DFT results

Q: What does DFT-HSE06 give for K2LiAg3V2O8 (P-4, No. 81) (remark: doubtful: the cell and its end members may not have kept one structure)?
A: The energy of mixing from KAg2VO4 and KLi2VO4 in the I-42m structure is -0.964 meV/atom.

Q: What does LAK give for KLiAgVO4 (I-4) (remark: doubtful: it includes the strain energy of another functional's geometry)?
A: The energy of mixing from KAg2VO4 and KLi2VO4 in the I-42m structure is -19.65 meV/atom.